First-principles data

Task: estimate the r2SCAN+rVV10 result for Pm-3m SrHg(110) on P63mc GaN(11-20) (remark: this method failed a lab check: work of separation).
Answer: work of separation (WoS) 1.33 J m-2

Q: What does r2SCAN+rVV10 give for SrH2 (100) on BaWO4 (112)?
A: The work of separation (WoS) is 0.97 J m-2, the minimum distance across the interface d_min is 2.00 Å and the interface dipole Δ is 0.54 eV.

Q: What does HSE give for In in place of Ge at the interface of GaAs on Ge(110) (1.46×10¹⁴ per cm²)?
A: The energy of the substitutional solute deep inside the Ge region, relative to the primary interface site is 0.18 eV and the site energy w.r.t. the main interface site (substitutional, 1st Ge atomic layer) is 0.00 eV.

Q: What does r2SCAN+rVV10 give for Zr (10-10) on ZnSb2O6 (101)?
A: The minimum distance across the interface d_min is 1.97 Å and the interface dipole Δ is -1.95 eV.

Task: estimate the r2SCAN+rVV10 result for CuAl (001) on InGaAs2 (100) [zincblende (110)] (remark: this method failed a lab check: work of separation).
Answer: work of separation (WoS) 1.72 J m-2

Task: estimate the r2SCAN with HSE06's opening result for a-SiO2/largely crystalline HfO2 with a dipole layer of mixed oxide, 75% Ga plus 25% Nb (remark: a learned potential made the glass).
Answer: calculated slab E_g 4.590 eV

Task: estimate the HSE result for Cl as an interstitial at the interface of In0.5Ga0.5P on GaAs(001) (1.56×10¹⁴ per cm²).
Answer: interstitial site energy in the bulk-like region of GaAs, referenced to the main interfacial site 0.41 eV, energy difference, interfacial interstitial minus principal interface site 0.00 eV and interstitial site energy in the bulk-like region of In0.5Ga0.5P, referenced to the main interfacial site -0.07 eV

Q: What does r2SCAN+rVV10 give for Nb2B3 (010) on SrZnO2 (101) (remark: this method failed a lab check: work of separation)?
A: The work of separation (WoS) is 2.54 J m-2.

Q: What does r2SCAN+rVV10 give for In4Se3 (010) on Cs2PbCl6 (110)?
A: The work of separation (WoS) is 0.57 J m-2, the minimum distance across the interface d_min is 2.39 Å and the interface dipole Δ is -1.21 eV.

Task: estimate the r2SCAN+rVV10 result for NbB (010) on AlAs (110).
Answer: minimum distance across the interface d_min 2.56 Å and interface dipole Δ -0.48 eV

Task: estimate the r2SCAN+rVV10 with HSE06 band edges result for the Al (100)/SrBi2Ta2O9 (100) interface (remark: this method failed a lab check: a barrier's change between two metals on one substrate).
Answer: barrier height Φ_Bn 0.11 eV and barrier height Φ_Bp 3.62 eV

Task: estimate the r2SCAN+rVV10 result for Ni(001) on Ti-ended PbTiO3(100) (tetragonal perovskite structure) (remark: this method failed a lab check: a work of adhesion's change between two substrates).
Answer: interfacial cleavage energy 2.04 J m-2, work of adhesion W_ad (at most 2γ_metal) 2.04 J m-2 and contact angle (CA) 107 °

Task: estimate the r2SCAN+rVV10 result for InN (0001)A on BiPO4 (0001).
Answer: work of separation (WoS) 1.74 J m-2 and minimum distance across the interface d_min 2.13 Å

Q: What does r²SCAN give for LaIr5/AlGaN2 (0001)?
A: The areal energy density of the interface is 0.15 J m-2.

Task: estimate the HSE06 + SOC result for the Hg0.625Zn0.375S0.75Te0.25/MgSe interface, pseudomorphic on InP(001).
Answer: conduction band discontinuity ΔE_c (positive if higher in MgSe) 1.707 eV, valence band discontinuity ΔE_v (positive if higher in Hg0.625Zn0.375S0.75Te0.25) 1.156 eV, calculated E_g(Hg0.625Zn0.375S0.75Te0.25) 0.661 eV and calculated E_g(MgSe) 3.524 eV

Task: estimate the r2SCAN+rVV10 result for Ba3P2O8 (0001) on SiO2 (101) [P41212].
Answer: work of separation (WoS) 0.38 J m-2, minimum distance across the interface d_min 2.58 Å and interface dipole Δ -2.55 eV

Task: estimate the r2SCAN+rVV10 with HSE06 band edges result for the Pt2Si (112)/ZnSe (110) interface (remark: this method failed a lab check: a barrier's change between two metals on one substrate).
Answer: barrier height Φ_Bn 1.00 eV and barrier height Φ_Bp 1.35 eV

Task: estimate the r2SCAN+rVV10 result for Cu2WS4 (001) on ThCl4 (001).
Answer: work of separation (WoS) 0.28 J m-2, minimum distance across the interface d_min 3.12 Å and interface dipole Δ -0.56 eV

Task: estimate the r2SCAN+rVV10 result for CuTe (001) on LiPd (10-11).
Answer: work of separation (WoS) 1.26 J m-2, minimum distance across the interface d_min 2.57 Å and work function difference (CuTe minus LiPd) 1.10 eV

Task: estimate the r2SCAN+rVV10 with HSE06 band edges result for the Ta3S2 (010)/BaH2 (100) interface (remark: this method failed a lab check: a barrier's change between two metals on one substrate).
Answer: barrier height Φ_Bn 2.67 eV and barrier height Φ_Bp 1.22 eV

Task: estimate the r²SCAN result for Ga dissolved in Cu at 550 K.
Answer: intergranular segregation free energy -0.226 eV, segregation energy at the most favorable site -0.296 eV and volume change per dissolved impurity atom 2.931 Å^3

Task: estimate the r2SCAN+rVV10 with HSE06 band edges result for the BaTiF6 (10-10)/tetragonal ZrO2 (001) heterointerface.
Answer: valence band discontinuity ΔE_v (positive if higher in BaTiF6) -2.58 eV and conduction band discontinuity ΔE_c (positive if higher in BaTiF6) -1.63 eV

Task: estimate the r2SCAN+rVV10 with HSE06 band edges result for P42/mnm MoO2(001) on P42/mmc PtS(101) (remark: this method failed a lab check: a barrier's change between two metals on one substrate).
Answer: barrier height Φ_Bn 0.90 eV and barrier height Φ_Bp 0.67 eV

Task: estimate the r2SCAN+rVV10 with HSE06 band edges result for Imma Ca3GeO(110) on P-3m1 Nd2O2S(0001) (remark: 4f levels left out).
Answer: valence band discontinuity ΔE_v (positive if higher in Ca3GeO) 3.18 eV and conduction band discontinuity ΔE_c (positive if higher in Ca3GeO) -0.11 eV

Task: estimate the r2SCAN+rVV10 result for Ru (0001) in contact with HfC (001).
Answer: interfacial cleavage energy 3.48 J m-2, work of adhesion W_ad (at most 2γ_metal) 3.48 J m-2, contact angle (CA) 86 ° and interface distance d_int 2.10 Å

Q: What does a dielectric-dependent hybrid + SOC give for CaSnO3/KTa0.5Nb0.5O3 on SrTiO3(001)?
A: The valence band discontinuity ΔE_v (positive if higher in CaSnO3) is -0.635 eV, the calculated E_g(CaSnO3) is 5.189 eV and the calculated E_g(KTa0.5Nb0.5O3) is 3.378 eV.

Q: What does r²SCAN give for H in an interfacial interstitial site of the Si0.5Ge0.5/Ge(001) heterostructure (1.55×10¹⁴ per cm²) (remark: the alloy is an ordered stand-in)?
A: The interface segregation energy E_seg with respect to bulk Ge is -0.14 eV, the energy of segregation to the interface from within Si0.5Ge0.5 is 0.04 eV and the energy to move the dopant from the germanium interior to the Si0.5Ge0.5 interior is -0.18 eV.

Q: What does r2SCAN with HSE06 band edges give for PtGa2/diamond (111) (remark: this method failed its lab check)?
A: The barrier height Φ_Bn is 4.39 eV and the barrier height Φ_Bp is 0.91 eV.

Q: What does a dielectric-dependent hybrid + SOC give for KTa0.5Nb0.5O3/BiAl0.5Y0.5O3 on SrTiO3(001) (remark: this method failed a lab check: barrier for electrons)?
A: The conduction band discontinuity ΔE_c (positive if higher in BiAl0.5Y0.5O3) is 0.334 eV.

Q: What does r²SCAN give for BeIr on amorphous ZrO2 (remark: a learned potential made the glass; this method failed a lab check: effective work function on HfO₂)?
A: The Φ_m,eff is 4.269 eV.

Q: What does r2SCAN+rVV10 give for Ba2ZrO4 (001) on cubic CdS (100)?
A: The work of separation (WoS) is 0.92 J m-2, the minimum distance across the interface d_min is 2.18 Å and the interface dipole Δ is -2.01 eV.

Q: What does r2SCAN+rVV10 with HSE06 band edges give for the Ta2AlC (0001)/BaSnO3 (110) interface (remark: this method failed a lab check: a barrier's change between two metals on one substrate)?
A: The barrier height Φ_Bn is -0.79 eV and the barrier height Φ_Bp is 3.38 eV.